Calculated properties

At the r2SCAN+rVV10 level, a gain peak (mostly the symmetric C-H stretch of CH3 bonded to O) in the infrared difference spectrum (after less before, reacting groups only, field normal to the surface, 20 cm-1 line width) of the step Hf-O-H* + Ti(OMe)4 → Hf-O-Ti(OMe)3* + MeOH (earlier: HfCl4 binds at O-H and loses Cl as HCl, then H2O replaces the grafted group's Cl with OH, releasing HCl (three times)) on (101) surface of α-cristobalite SiO₂ with 4.9 Q³ silanols/nm² (1.6 nm² supercell) (remark: such values missed their lab check in r2SCAN+rVV10; the product may have lower forms) shows a harmonic frequency ω of 2987 cm^-1.